First-principles data

| Crystal | Space group | lab value | Method | Result |
|---|---|---|---|---|
| Co2NiSi2 | Pmma | - | DFT-r2SCAN | Curie temperature 56 K; mean field temperature 65 K; Curie Weiss temperature 65 K |
| tetragonal Nb1 Ni1 Pt5 | P4/mmm, no. 123 | - | DFT-r2SCAN | Curie temperature 195 K; mean field temperature 289 K; Curie Weiss temperature 289 K |
| orthorhombic Ru3 Si1 V2 | Cmmm, no. 65 | - | DFT-r2SCAN | Curie temperature 188 K; spin wave stiffness 217 meV Å²; exchange stiffness 1.8 pJ/m |
| trigonal As2 Eu1 O6 | P3̄1m, no. 162 | - | r²SCAN+U | Curie temperature 0.47 K; mean field temperature 0.57 K; Curie Weiss temperature 0.57 K; magnon bandwidth 0.080 meV; spin wave stiffness 0.31 meV Å²; exchange stiffness 0.01 pJ/m |
| cubic Pd3 Te4 V1 | P4̄3m, no. 215 | - | DFT-r2SCAN | Curie temperature 257 K; mean field temperature 356 K; Curie Weiss temperature 356 K; magnon bandwidth 175 meV |
| orthorhombic Ba3 P3 Ti1 | Cmce, no. 64 | - | DFT-r2SCAN | Curie temperature 31 K |
| rhombohedral La1 Ni3 | R3̄m, no. 166 | - | DFT-r2SCAN | Curie temperature 34 K; mean field temperature 44 K; Curie Weiss temperature 44 K; magnon bandwidth 257 meV; spin wave stiffness 432 meV Å²; exchange stiffness 0.95 pJ/m |
| cubic Ba2 Ir1 O6 Zr1 | Fm3̄m, no. 225 | - | DFT-r2SCAN | Curie temperature 230 K; spin wave stiffness 600 meV Å²; exchange stiffness 1.7 pJ/m |
| orthorhombic Cr1 Rh6 Zn5 | Cmmm, no. 65 | - | DFT-r2SCAN | Curie temperature 65 K; mean field temperature 95 K; Curie Weiss temperature 95 K |
| cubic Br12 Li1 Mn3 Rb4 | Im3̄m, no. 229 | - | DFT-r2SCAN | Curie temperature 154 K; mean field temperature 262 K; Curie Weiss temperature 262 K; magnon bandwidth 61 meV |
| tetragonal Ba2 O4 Rh1 | I4/mmm, no. 139 | - | DFT-r2SCAN | Curie temperature 156 K |
| monoclinic Na2 O6 Os1 Tl3 | C2/m, no. 12 | - | DFT-r2SCAN | Curie temperature 148 K; spin wave stiffness 589 meV Å²; exchange stiffness 1.3 pJ/m |
| tetragonal Co1 Ga1 Mn1 O4 | P4₁22, no. 91 | Co1 Ga1 Mn1 O4 (spinel, Fd-3m): Curie-Weiss temperature = -264 K | DFT-r2SCAN | Curie temperature 141 K; mean field temperature 216 K; Curie Weiss temperature -279 K; magnon bandwidth 40 meV; spin wave stiffness 332 meV Å²; exchange stiffness 1.8 pJ/m |
| trigonal Ca1 Cl2 Eu1 H2 O2 | P3m1, no. 156 | - | r²SCAN+U | Curie temperature 5.0 K; mean field temperature 10 K; Curie Weiss temperature 10 K; magnon bandwidth 1.1 meV |
| hexagonal As1 Cr1 Pd1 | P6̄2m, no. 189 | - | DFT-r2SCAN | Curie temperature 583 K; spin wave stiffness 470 meV Å²; exchange stiffness 13 pJ/m |
| tetragonal Co1 Zr4 | I4/m, no. 87 | - | DFT-r2SCAN | Curie temperature 234 K; spin wave stiffness 304 meV Å²; exchange stiffness 1.7 pJ/m |
| hexagonal In3 Sb3 Sc10 | P6̄2m, no. 189 | - | DFT-r2SCAN | Curie temperature 22 K; mean field temperature 44 K; Curie Weiss temperature 44 K |
| EuOs2P2 | I4/mmm | - | r²SCAN+U | Curie temperature 32 K; mean field temperature 38 K; Curie Weiss temperature 38 K; magnon bandwidth 3.5 meV; spin wave stiffness 14 meV Å²; exchange stiffness 0.43 pJ/m |
| tetragonal ordered Hf₀.₅Ti₁.₅Fe | P4/mmm, no. 123 | - | DFT-r2SCAN | Curie temperature 646 K; mean field temperature 820 K; Curie Weiss temperature 820 K; magnon bandwidth 478 meV |
| EuMgF4 | Cmcm | - | r²SCAN+U | Curie temperature 1.4 K; mean field temperature 2.1 K; Curie Weiss temperature 2.1 K; magnon bandwidth 0.22 meV; spin wave stiffness 0.39 meV Å²; exchange stiffness 0.01 pJ/m |
| tetragonal Fe2 V1 W1 | P4/mmm, no. 123 | - | DFT-r2SCAN | Curie temperature 834 K; spin wave stiffness 913 meV Å²; exchange stiffness 22 pJ/m |
| BaTiCuAs2 | I-4m2 | - | DFT-r2SCAN | Curie temperature 137 K |
| tetragonal Rh2 Sr1 V1 | P4/mmm, no. 123 | - | DFT-r2SCAN | Curie temperature 68 K; mean field temperature 88 K; Curie Weiss temperature 88 K; spin wave stiffness 571 meV Å²; exchange stiffness 2.4 pJ/m |
| monoclinic Pt2 Ti4 Zn5 | P2/m, no. 10 | - | DFT-r2SCAN | Curie temperature 142 K |
| orthorhombic O3 Rh1 Sr1 | Cmcm, no. 63 | - | DFT-r2SCAN | Curie temperature 148 K; spin wave stiffness 166 meV Å²; exchange stiffness 1.1 pJ/m |
| tetragonal Bi1 La5 Zn2 | I4/mcm, no. 140 | - | DFT-r2SCAN | Curie temperature 87 K; mean field temperature 96 K; Curie Weiss temperature 96 K; magnon bandwidth 106 meV |
| A15 V3Si | Pm-3n | - | DFT-r2SCAN | Curie temperature 18 K; spin wave stiffness 662 meV Å²; exchange stiffness 3.9 pJ/m |
| Ba8In2Ga | C2/m | - | DFT-r2SCAN | Curie temperature 146 K; mean field temperature 197 K; Curie Weiss temperature 197 K |
| tetragonal Ni9 Sc2 V1 | P4/mmm, no. 123 | - | DFT-r2SCAN | Curie temperature 23 K; mean field temperature 32 K; Curie Weiss temperature 31 K; magnon bandwidth 150 meV |
| tetragonal Cr4 Mn1 V5 | P4/mmm, no. 123 | - | DFT-r2SCAN | Curie temperature 1140 K; spin wave stiffness 1390 meV Å²; exchange stiffness 12 pJ/m |
| monoclinic Co1 Mn1 S4 | P2₁/c, no. 14 | - | DFT-r2SCAN | Curie temperature 378 K; mean field temperature 482 K; Curie Weiss temperature -540 K; magnon bandwidth 114 meV; spin wave stiffness 852 meV Å²; exchange stiffness 7.2 pJ/m |
| orthorhombic Pd5 Pt6 V1 | Immm, no. 71 | - | DFT-r2SCAN | Curie temperature 37 K; mean field temperature 41 K; Curie Weiss temperature 41 K; magnon bandwidth 48 meV |